Calculated properties

Crystal  Space group  Case  Functional  Remark  Result  experiment
monoclinic gallium oxide  -  -  PBE0@PBE  -  calculated lowest direct band-gap energy E$_{dir}$ 4.749 eV  smallest direct gap 4.9 eV (β, ARPES)
Na2CuO2  Immm  (010) surface, 9.1 Å film  RPBE  doubtful  electron work function 2.31 eV  -
Al$_5$CuNbTi  P4/mmm, #123  -  r2SCAN  -  unit-cell edge length a 3.798 Å; unit-cell edge length c 8.563 Å  -
Ga$_2$SeS  P$\bar{6}$m2, #187  V$_{\mathrm{Ga}}^{0}$ (next to 1 Ga and 3 S), 32-atom host supercell  PBE+D3(BJ)  -  calculated largest eigenvalue gap in the neighborhood of the Fermi level 0.488 eV; calculated highest occupied to lowest unoccupied eigenvalue gap 0.000 eV  -
Al$_4$CuCo  P4/mmm, #123  -  r2SCAN  -  DOS within ~0.4 eV of E$_F$ 0.509 states/eV per atom  -
Nb$_3$Zr$_2$CN$_4$  Cm, #8  V$_{\mathrm{N}}^{0}$ (site 3 of 4), 30-atom supercell, elemental reference states  r2SCAN  doubtful: it includes the strain energy of another functional's geometry  defect formation enthalpy ΔH$_f$ 2.70 eV  -
HfZrSSe3  Pm  sheet, 1 layer  HSE06@PBE  -  E$_{vac}$ − E$_{CBM}$ 4.73 eV  -
Ti2ReB2  P4/mbm  neutral Re vacancy, 30-atom cell  PBEsol  -  DOS within ~0.4 eV of E$_F$ 0.412 states/eV per atom  -